| crystal | symmetry | system | method | remark | result |
|---|---|---|---|---|---|
| bixbyite In₂O₃ | - | As_O defect, relaxed off-site As, interstitial–vacancy-like configuration, defect charge +3, excluding scattering by free electrons and holes | PBEsol (partly with r2SCAN force constants) + T-matrix and Boltzmann transport | the same calculation in r2SCAN missed its lab check on dopants that give free carriers; the defect's scattering is probably a little low | number density of defects degrading the 300 K lattice thermal conductivity by 10% 7.7e+18 cm^-3; number density of defects degrading the 300 K lattice thermal conductivity by 50% 1.3e+20 cm^-3 |
| 3C-SiC | No. 216 | Fe_C defect, defect charge +3, 2S = 3, off-center Fe (vacancy-interstitial-like geometry), phonon-carrier scattering not included | PBEsol (partly with r2SCAN force constants) + T-matrix and Boltzmann transport | the same calculation in r2SCAN missed its lab check on dopants that give free carriers; the defect's scattering is probably a little low; leaves out scattering by the defect's spin or reorientation; may not be converged in the phonon mesh; from a small supercell, whose images affect the defect strongly | number density of defects degrading the 300 K lattice thermal conductivity by 10% 1.9e+18 cm^-3; number density of defects degrading the 300 K lattice thermal conductivity by 50% 3.2e+19 cm^-3 |
| ZnInGaO4 | R3m | Gd on In's site, ordered model, neutral, averaged over directions | r2SCAN + T-matrix and Boltzmann transport | this method missed its lab check; the real, disordered material conducts heat much less well | number density of defects degrading the 300 K lattice thermal conductivity by 10% 1.1e+20 cm^-3 |
| wurtzite AlN | P63mc | W on Al's site, charge +2, 1 unpaired electron, no free-carrier scattering, averaged over directions | r2SCAN + T-matrix and Boltzmann transport | this method missed its lab check on dopants that give free carriers; the defect's scattering is probably a little low; leaves out scattering by the defect's spin or reorientation; the force constants are rough | number density of defects degrading the 300 K lattice thermal conductivity by 10% 1.2e+18 cm^-3; number density of defects degrading the 300 K lattice thermal conductivity by 50% 2.5e+19 cm^-3 |